Computed values

Within r2SCAN+rVV10//rev-vdW-DF2, Si$_2$H$_6$* + F* → SiH$_3$SiH$_2$* + HF* over Ir(211) at an F precoverage of 12.8 per nm² (slab area 1.09 × 10⁻¹⁴ cm² per cell) (remark: not checked against measurements; the layer rearranges into a higher form than its reference, and a lower one may exist; a pose with a barely broken bond is lower; an adsorbed state may be short-lived; it may split as it lands; an adsorbate has partly split) is found to have a reaction energy (each species adsorbed separately) of -2.81 eV.

Within r2SCAN+rVV10, the reaction O-H* + (O)2Zr(NMe2)2* → (O)3Zr(NMe2)* + HNMe2 (later ligand exchange; following O-H* + Zr(NMe2)4 → O-Zr(NMe2)3* + HNMe2 and then O-H* + O-Zr(NMe2)3* → (O)2Zr(NMe2)2* + HNMe2; the grafted Zr is bonded to three O of the surface) on hydroxylated monoclinic HfO$_2$(001), with 7.6 bridging OH per nm² (simulation box cross-sectional area: 1.06 nm2) (remark: not checked against measurements; may be largely strain) is found to have a reaction energy (to the separated products) of 0.87 eV, a reaction energy (to the adsorbed products, before desorption) of -0.33 eV and a desorption energy of the gaseous product of 1.20 eV.

Within optB88-vdW//rev-vdW-DF2, cleavage of the Al–EtCp bond in adsorbed Al(CH$_3$CH(CH$_2$)CH$_3$)2(EtCp) to give Al(CH$_3$CH(CH$_2$)CH$_3$)2* + EtCp* on Ni$_2$Al$_3$(10$\bar{1}$1), Al-terminated (remark: this method puts whole depositions too far uphill; an adsorbate's ring lies on the surface, and has nearly left its metal) is found to have a reaction energy (each species adsorbed separately) of -0.66 eV.

Within rev-vdW-DF2//r2SCAN+rVV10, the reaction NH2(g) + H* → NH3(g) (abstraction by a radical) at a surface N adatom on H-covered 2×2 GaN(0001) with adsorbed N adatoms (slab model with a 1.05 nm² lateral cell) (remark: not checked against measurements) is found to have a reaction energy (from the separated reactants to the separated products) of -0.10 eV.

CH$_3$NH$_2$* → CH$_2$NH$_2$* + H*, Al/Cu-terminated θ-CuAl$_2$(101) was studied in rev-vdW-DF2 (remark: not checked against measurements), where its reaction energy (each species adsorbed separately) equals 0.33 eV.

Within r2SCAN+rVV10//rev-vdW-DF2, the dissociation of adsorbed HCOOH into adsorbed CHOH and O on PF$_3$-precovered Rh(111) (3.0 PF$_3$ per nm²) (slab area 1.01 × 10⁻¹⁴ cm² per cell) (remark: not checked against measurements; an adsorbed state may be short-lived; the slab's lower magnetic state isn't used) is found to have a reaction energy (each species adsorbed separately) of 0.19 eV.

Within r2SCAN+rVV10, the etch step *TaF4 + *F → TaF5(g) (the Ta is an adatom, and takes F from the terrace) on F-covered Ta(110) (0.8 F atoms per nm² on the terrace) (periodic surface cell, 1.23 nm² in area) (remark: not checked against measurements; other bonds change too) is found to have a reaction energy (to the separated products) of 3.65 eV, a reaction energy (to the adsorbed products, before desorption) of 0.39 eV, a desorption energy of the gaseous product of 3.26 eV and a desorption energy of the gaseous product (from its lowest adsorbed form found) of 2.49 eV.

Within rev-vdW-DF2, the reaction CH3CH2I* → CH3CHI* + H* on Ru(0001) precovered with 1.3 PhEt per nm² (1.59 nm² cell, PhEt: ethylbenzene) (remark: not checked against measurements; an adsorbed state may be short-lived) is found to have a reaction energy (each species adsorbed separately) of 1.37 eV.